compound  symmetry  system  theory  remark  result
PdAuAgSn2  No. 156  -  PBEsol  -  incompressibility 103 GPa
ScPt5Sb  P4/mmm  -  r2SCAN  -  volume per atom 17.3 A^3/atom
FeCoAl2  No. 123  33% unlike-species pairs, P4/mmm ordering  PBEsol  -  lattice parameter a 2.831 Å; c-axis length 5.676 Å; ρ 6.161 g/cm³; average nearest-neighbor distance 2.452 Å
AlZrSc5Sn  Amm2  on the lattice of MgZrSc5Sn  N12  -  density of states within about 0.2 eV of the Fermi energy 1.715 states/eV per atom
AgZnPO4 (silver zinc phosphate)  No. 82  -  r2SCAN  doubtful  hole effective mass m_h* harmonically averaged over directions 1.901 m₀
orthorhombic ruthenium diboride  -  -  PBEsol+DMFT  -  maximum long-time d-shell magnetic moment in the paramagnetic phase 0.000 μ_B; largest unscreened (instantaneous) d-shell local moment 1.505 μ_B; mass enhancement factor 1.072
SrTiH4  R-3m  -  HISS  -  theoretical bandgap energy 0.00 eV
C16H11BrO  No. 14  under an applied pressure of 1 GPa  TASK  -  hole effective mass m_h* harmonically averaged over directions 3.873 m₀
Cd4Hg2SeTe5  No. 8  -  HSE12  -  theoretical direct band gap 1.095 eV
ordered Hf0.5Zr0.5B2  No. 191  -2% isotropic strain within the (10-10) plane  OFR2  -  volume per atom 9.7 A^3/atom
Ag12Al5In  No. 189  -  MACE-MPA-0 (machine-learned potential)  -  shear modulus (VRH average) 28.85 GPa; Hill Young's modulus E_H 77.81 GPa; C11 135.9 GPa; C12 71.06 GPa; C13 58.34 GPa; C33 125.0 GPa
KBaBi  F-43m  -  PBEsol  doubtful  orientationally averaged electronic relative permittivity ε_r,∞ 6.865; n_avg (long-wavelength limit, mean over directions) 2.620
C6H8Br2N2Ni  No. 13  -  HSE06  -  electron effective mass 1.94 m₀
RbBeSb  No. 194  -  PET-OMAD-S (machine-learned potential)  -  shear modulus (VRH average) 24.82 GPa; Hill Young's modulus E_H 59.06 GPa; C11 91.16 GPa; C12 18.23 GPa; C13 8.40 GPa; C33 48.90 GPa
AuAgCl6  P312  +0.75% biaxial strain in the (0001) plane  PBEsol0  doubtful  theoretical bandgap energy 1.76 eV
LuFe2CoC  No. 123  fixed ScFe2CoC cell  PBEsol  -  incompressibility 259 GPa
Fe3Pt8  No. 12  -  PBEsol  -  density of states within about 0.4 eV of the Fermi energy 0.998 states/eV per atom; spin polarisation near the Fermi level -12.03 %; shear modulus (VRH average) 91.55 GPa; Hill Young's modulus E_H 244.9 GPa; largest local magnetic moment (spin contribution) 3.164 μ_B; ν_H 0.338
Sr2AgO2I  No. 166  fixed Sr2AgO2Br cell  r2SCAN  -  hole effective mass m_h* harmonically averaged over directions 0.711 m₀; median photon energy of the optical transitions 7.384 eV
ZrFeCo4  F-43m  -  GAM  -  formation enthalpy -0.10 eV/atom
ordered AlAs0.8P0.2  No. 82  -  PBEsol  -  C13 56.82 GPa; C33 111.6 GPa; C44 52.54 GPa; ν_H 0.272; Vickers hardness H_V from an empirical formula 6.109 GPa; v_L (polycrystal) 6.121 km/s
Nb3CoNi2Si3  No. 156  +0.5% isotropic strain within the (0001) plane  PBEsol  -  volume per atom 14.8 A^3/atom
FeNi5As  No. 123  -  PBEsol  -  total magnetic moment per atom 0.68 Bohr magnetons per atom
CrMn2Br6  No. 12  -  rev-vdW-DF2  -  total magnetic moment per atom 1.55 Bohr magnetons per atom
Ni12In3Sn  No. 123  -  r2SCAN  -  total magnetic moment per atom 0.19 Bohr magnetons per atom